[rev-vdW-DF2] clean 2×1-reconstructed Si0.25Ge0.75(001) surface, band of the antisymmetric C-H stretch of CH3 bonded to Si (2 modes per cell) at the reacting site after the step SiH3CH3(g) → SiH2CH3* + H* (at the two atoms of one dimer (bare Si and bare Si)), A_cell = 2.5 nm² (remark: the product may have lower forms): average length of the stretching bonds = 1.102 Å
[HSE06 ΔSCF on r²SCAN+rVV10 geometries] silicon (100) surface (2×1) whose dimers each carry one hydrogen atom and one OH group, with all the groups on the same side of the row, S atom (in Cl2S, which has no bond to the surface; bonded to 2 Cl) of reacted SOCl2 (split into Cl2S (with no bond to the surface) and O (on Si)), at a coverage of 0.85/nm² (remark: its lab check passed, but had no case like this; the surface is metastable, as it has a lower form; other products may be lower; less sure, as electrons probably drifted into a level that the hole pulls down; a charge-transfer final state, so the main line may lie higher): S 2p3/2 binding energy (referenced to the vacuum level of the adsorbate-free surface, calibrated to one measured line) = 169.21 eV
[DFT-r2SCAN] amorphous mixed oxide of indium, gallium and zinc in the atomic proportions 1:3:6, Ga atom (bonded to 4 O; 3.95 Å from the defect) at interstitial H (charge -1; as H on metal; nearest metals Zn at 1.7 Å, Ga at 1.9 Å, Zn at 2.1 Å, Ga at 2.4 Å and Zn at 2.9 Å) (remark: such values missed their lab check; a learned potential made the glass; usually not the lowest form at this charge): C_Q(⁷¹Ga) = 16.8 MHz, EFG asymmetry parameter η = 0.41
[PBEsol on r²SCAN geometries] TaB2 (P6/mmm), Ni on Ta's site (remark: not checked against measurements): defect formation energy of dissolved Ni, chemical potentials fixed by bulk Ni and bulk Ta = 1.36 eV
[DFT-r2SCAN] amorphous mixed oxide of indium, gallium and zinc in the atomic proportions 10:1:1, In atom (bonded to 5 O; 3.70 Å from the defect) at an O vacancy holding one H (charge -1; as H on metal; the missing O was bonded to 4 In; nearest metals In at 2.0 Å, In at 2.0 Å, In at 2.5 Å, In at 2.5 Å and Zn at 3.4 Å) (remark: such values missed their lab check, which had only other elements; a learned potential made the glass; it may ionize in a larger cell; metals trap two of the electrons, and in HSE06 such forms are almost never as stable as charge +1): ¹¹⁵In NMR quadrupolar coupling parameter C_Q = 149 MHz, EFG asymmetry parameter η = 0.33
[DFT-HSE06] V_N + F near the Al2SiO5/GaN(0001) interface, d = 1.5 Å into GaN, interface 1: Ga-polar GaN(0001)/Al2SiO5 (remark: one site in one model; shallow levels aren't counted; its depth differs with its charge): stable charge state at the VBM of GaN = 2 e, most stable defect charge when the Fermi energy is at the bottom of the GaN conduction band = 0.00 e
[harmonic transition-state theory on optB88-vdW//rev-vdW-DF2] the reaction SiHCl3* → SiCl3* + H* on Si-terminated NiSi2(111) precovered with 7.8 CO per nm², 1.15 nm² cell (remark: the same calculation in rev-vdW-DF2 missed its lab check on clean surfaces' barriers; the layer has a lower arrangement that the search missed; counts from the reactant's rearranged layer; the top may be too high, as its layer is in a higher form than the reactant's; the layer is metastable; only an estimate, as no saddle converged; may be too fast, as any rise to the separated fragments isn't counted): log₁₀ of the reaction probability per gas-surface collision at 300 °C, without blocking by the layer = -18.2
[r²SCAN+rVV10] clean c-TaN(100) with a distorted structure, surface Ta atom (bonded to 5 N, and to Cl of the adsorbate; 0.7 Å below the adsorbate-free surface's top heavy atom; one of 2 alike) beside intact adsorbed WCl5, at a coverage of 0.65/nm² (remark: the thin slab distorts; the surface is metastable, as it has a lower form): smallest bonded Ta–N distance = 2.14 Å, longest Ta-N bond distance = 2.28 Å, r(Ta_surf–Cl_ads) = 2.46 Å
[DFT-r2SCAN] hexagonal GeO2, Cu_i diffusion, path: the lowest for long-range travel along one line, charge +2 (remark: a rival form or path lies close; the supercell may bias an open shell's anisotropy; not checked against measurements): Em(ΔV/V0 = -1.5%, hydrostatic strain) = 0.202 eV, Em(ΔV/V0 = +1.5%, hydrostatic strain) = 0.185 eV, diffusion barrier at -2% equibiaxial strain in the (001) plane = 0.191 eV, diffusion barrier at +2% equibiaxial strain in the (001) plane = 0.196 eV, migration energy at -1% strain under uniaxial stress along [100], most favorable orientation = 0.215 eV, migration energy at +1% strain under uniaxial stress along [100], most favorable orientation = 0.203 eV
[optB88-vdW//rev-vdW-DF2] the reaction Cu(hfac)(cod)(g) → Cu(s) + 41/4 C(s) + CO2(g) + 7/4 CH4(g) + 6 HF(g), cod: 1,5-cyclooctadiene, hfac: hexafluoroacetylacetonate (remark: this method missed its lab check, putting depositions too far uphill): reaction energy without zero-point or thermal corrections = -5.81 eV, Gibbs free energy change at 200 °C for gaseous reactants and products each at 1 bar = -11.36 eV, Gibbs free energy change at 300 °C for gaseous reactants and products each at 1 bar = -12.41 eV, Gibbs free energy change at 400 °C for gaseous reactants and products each at 1 bar = -13.46 eV
[LDA on r²SCAN+rVV10 geometries] polar Pca2_1 HfO2(001) slab between the (110) faces of two molybdenum electrodes shorted together, 8 cation planes thick, bcc Mo strained to fit the film, abrupt single-domain model, polarization counted from cubic fluorite, with 1 O added for each outermost cation at its top interface, polarized away from the top interface (remark: the same calculation in HSE06 missed its lab check): electron SBH at the interface on the tail side of the polarization vector = 1.90 eV, EC − EF at the interface that the polarisation points towards = 1.95 eV, Schottky barrier for holes ΦBp (P away from the contact) = 2.39 eV, p-type Schottky barrier with polarisation pointing towards the interface = 2.35 eV
[r²SCAN ΔSCF] amorphous In-Ga-Zn oxide (In:Ga:Zn = 5:1:6), In atom (with a share of the trapped electrons; neighbours O at 2.08, 2.16 and 2.19 Å; H at 2.24 Å; nearest metal Zn at 2.56 Å; 1.97 Å from the defect) at an O vacancy with one H 3.7 Å away (charge -1; as H on metal; the missing O was bonded to 2 In and 2 Zn; the metals nearest to the vacant site are Zn at 1.8 Å, In at 2.0 Å, Zn at 2.3 Å, In at 2.7 Å and In at 3.4 Å) (remark: not checked against measurements; a learned potential made the glass; it may ionize in a larger cell; metals trap two of the electrons, and in HSE06 such forms are almost never as stable as charge +1; without the cell's charged background, about 0.2 eV higher per unit of positive charge): In 3d XPS binding energy shift vs. the mean over In atoms in the defect-free film = -0.71 eV
[DFT-HSE06] near-interface V_N, Si3N4 on the polar faces of Al0.25Ga0.75N, interface 1 (Si3N4 against metal-polar (0001) Al0.25Ga0.75N), 1.4 Å into Al0.25Ga0.75N, bonded to 4 Ga (remark: one site in one model; this method missed its lab check): isotropic 69Ga hyperfine splitting constant of the atom bearing the most spin density, in the +2 charge state = 10.4 MHz
[DFT-PBEsol] single Pt atom adsorbed on Mo(100): adatom–Mo bond length (shortest) at the most stable site = 2.61 Å, elevation above the unadsorbed surface's outermost atom at the energetically lowest site = 1.19 Å, Bader charge in the ground-state adsorption site = -1.04 e, absolute Hirshfeld spin moment of the adatom at its most stable site = 0.00 μ_B
[DFT-r2SCAN] substitutional magnesium (Mg_Ga) near the interface in an amorphous HfO2-on-InGaZnO4 stack, both layers amorphous, 3.1 Å into the a-InGaZnO4 from interface 1 (remark: one site in one model; the glass itself may hold the carrier; includes a wider rearrangement of the stack; involves a charge at which the stack's own anions bond to each other; the same calculation in HSE06 missed its lab check): E(+1/-1) − EV, with EV of amorphous InGaZnO4 = 0.64 eV
[DFT-r2SCAN] near-interface V_O–F defect in the o-Hf0.5Zr0.5O2(100)/a-SiO2 stack, 1.8 Å beyond interface 2, inside orthorhombic Hf0.5Zr0.5O2 (remark: one site in one model; not checked against measurements): F binding energy at fixed charge state q = +1 (free-atom reference, positive = bound) = 7.08 eV, binding energy (positive if bound) relative to a free F atom (Fermi level at the VBM of orthorhombic Hf0.5Zr0.5O2) = 4.03 eV, binding energy (positive if bound) relative to a free F atom (Fermi level at mid-gap of orthorhombic Hf0.5Zr0.5O2) = 6.26 eV, binding energy (positive if bound) relative to a free F atom (Fermi level at the CBM of orthorhombic Hf0.5Zr0.5O2) = 5.27 eV
[DFT-HSE06] Ca-for-Mo substitution in a freestanding 2H-phase MoS2 monolayer (remark: a charge is only barely stable): highest thermodynamically stable charge state = 1 e, stable charge state, min. = -2 e
[DFT-r2SCAN] amorphous Ga-Zn oxide (Ga:Zn = 2:1), Ga atom (bonded to 4 O; 2.52 Å from the defect) at an O vacancy holding one H (charge +1; as H on metal; the missing O was bonded to 2 Ga and 1 Zn; nearest metals Ga at 1.7 Å, Zn at 2.0 Å, Ga at 2.5 Å, Zn at 2.9 Å and Ga at 3.1 Å) (remark: such values missed their lab check; a learned potential made the glass; includes a lasting rearrangement of the glass): C_Q(⁷¹Ga) = 25.0 MHz, EFG asymmetry parameter η = 0.72
[LAK on r²SCAN+rVV10 geometries] 2H-WS2 (P63/mmc) containing 2.3×10²¹ cm⁻³ substitutional Sb_S defects (6.25% of S sites), layered bulk, periodic dopants (q = 0), undoped r2SCAN+rVV10 cell, w/o SOC (remark: not checked against measurements; its carriers are neither clearly free nor bound): energy of the conduction valley at 0.25 of the way from K to H relative to the band edge in the undoped host = 0.162 eV
[TASK on r²SCAN geometries] Pmc21 MgZnO2 doped with 2.6×10^21 cm^-3 In on Zn sites (12.5% substitution), neutral dopants arranged periodically in an ordered alloy, fixed undoped r2SCAN cell, without spin-orbit interaction (remark: the same calculation in HSE06 missed its lab check): calculated ΔEg (undoped host, same electron density, jellium background) = -0.184 eV, absorption-edge blueshift for the pristine host with as many added electrons and a uniform compensating background = 1.350 eV, optical mass m_opt with the donors replaced by host atoms and jellium at the same free-electron count = 0.593 m₀, bare free-carrier plasmon energy of the impurity-free host with the same number of added electrons in jellium = 2.48 eV
[rev-vdW-DF2//r²SCAN+rVV10] clean InAs(110), reaction As(CH3)3(g) → As(CH3)2* + CH3* (dissociative adsorption; As(CH3)2 goes to the As atom and CH3 to the In atom) at two bonded surface atoms (bare In and bare As), 1.57 nm² cell (remark: not checked against measurements): E_ads of the unreacted molecule (negative = bound) = -0.87 eV, energy of reaction, from isolated reactants to product = -0.67 eV
[optB88-vdW//rev-vdW-DF2] dissociation of adsorbed Al(CH3CH(CH2)CH3)2F into adsorbed Al(CH3CH(CH2)CH3)2 and F on Al-terminated Ni2Al3(10-11) (remark: the same calculation in rev-vdW-DF2 missed its lab check): activation barrier relative to the adsorbed reactant = 0.64 eV, transition-state energy referenced to the vapor-phase reactant = -1.68 eV
[PBEsol ΔSCF on r²SCAN+rVV10 geometries] hydroxylated SnO2(110) surface of rutile carrying 4.7 terminal plus 4.7 bridging OH per nm², F atom (in C2F3O2; bonded to C; one of 3 alike) of the adsorbed product of the step OH* + CF3COOH → O2CCF3* + H2O, at a coverage of 0.78/nm² (remark: its lab check passed, but had no case like this; the product may have lower forms): F 1s binding energy (referenced to the vacuum level of the adsorbate-free surface, calibrated to one measured line) = 692.92 eV
[HISS] beta-Si3N4 (#176), O-on-N substitution neighboring a vacancy on the N sublattice, on N bonded to 3 Si at 1.73 Å on average and N bonded to 3 Si at 1.74 Å on average, magnetization 1 μB per cell at charge -1 and 0 μB per cell at charge -2: ΔQ (-1/-2) = 2.22 amu^½ Å, maximum displacement of any atom between the q = -1 and q = -2 geometries = 0.38 Å
[LAK with a full core hole on r²SCAN geometries] amorphous mixed oxide of indium, gallium and zinc in the atomic proportions 2:1:2, O atom (of those within 4 Å) whose 1s level changes most at an O vacancy (charge +2) (remark: such values missed their lab check; a learned potential made the glass; some sites include a lasting rearrangement of the glass): mean of 31 site-resolved O K-edge NEXAFS onsets (threshold of 0.25 Mb, spectra broadened by 1 eV and calibrated to the experimental peak of ZnO) = 531.60 eV, minimum O K-edge absorption onset over 31 sites (cross-section threshold 0.25 Mb, 1 eV broadening, calibrated to the measured ZnO peak) = 529.94 eV, maximum O K-edge absorption onset over 31 sites (cross-section threshold 0.25 Mb, 1 eV broadening, calibrated to the measured ZnO peak) = 532.33 eV, 1σ scatter of the O K-edge XAS onset over 31 sites = 0.51 eV, mean O K-edge onset energy of the 3 sites coordinated by 2 In and 1 Ga (at a cross section of 0.25 Mb, 1 eV broadening, aligned to the experimental ZnO peak) = 531.38 eV, O K-edge onset for O bonded to 2 In + 1 Ga + 1 Zn (σ = 0.25 Mb, 1 eV broadening, calibrated to expt. ZnO peak, avg. of 5 sites) = 531.89 eV
[RPBE] CuI (#216), [110] tensile deformation with full transverse and shear relaxation (remark: past the first instability in r2SCAN): true stress at 17.5% tensile strain = 3.32 GPa, true stress at 20% tensile strain = 3.16 GPa
[PBEsol on rescaled r²SCAN geometries] CuAl2 (I4/mcm), free-standing 0.75 nm thick (101) film, 12 atomic layers, both faces Al-terminated and cut 0.34 Å above the next Cu layer, with 4.3 N atoms/nm² adsorbed in an ordered layer on the top face (remark: not checked against measurements; partly reconstructed from the ideal cut): nitrogen adsorption energy ΔE_ads per adatom (referenced to ½ N2, negative if favorable, without zero-point correction) = -0.69 eV
[DFT-HSE06] monoclinic ZrO2, Y-on-Zr substitution, charge 0, spin 1/2, about C1 symmetry, nucleus: O with 3 Zr at 2.05 to 2.17 Å, 2.77 Å from the atom with the most spin (remark: a lower, rearranged state exists): p-orbital spin population in the atom's PAW sphere = 0.051 electrons
[r²SCAN+rVV10] bulk crystalline ZrF4 (C2/c), etch reaction ZrF4(s) + PEt3(g) → ZrF4(PEt3)(g): ΔE_rxn per atom removed (overall reaction) = 1.60 eV
[RPBE//r²SCAN+rVV10] clean Nb(110) surface after uptake of 9.8 S atoms/nm², removal of one surface atom as Nb(g), A = 0.92 nm² per surface cell (remark: not checked against measurements; a rebuilt layer, which a real surface needn't reach; an upper bound): removal energy at the easiest site found, with any ligands taken from the surface = 6.70 eV
[RPBE] diffusion of Ru along the coincidence interface between Rh(111) and Ti-terminated TiN(111), 16:13 heterointerface supercell, azimuthal angle 13.9°, misfit strain of -0.4% and -0.4% accommodated in TiN (remark: the same calculation in r2SCAN missed its lab check; an idealized interface; metastable, as the host can rebuild around the defect; not relaxed in its magnetic state): energy of the segregated solute minus that at its most stable site in bulk Rh = 0.08 eV
[HSEsol] monoclinic Ga2O3, Ca-on-Ga substitution neighboring a Sn-on-Ga substitution, lowest-energy structure taken separately for each charge (remark: not checked against measurements): relaxation volume in charge state 0 = 17.5 Å^3, strain derivative of the formation energy in charge state 0 under tensile biaxial strain in the (001) plane = -312 meV/%, strain derivative of the defect formation energy under uniaxial tension along [100], charge state 0 = -61 meV/%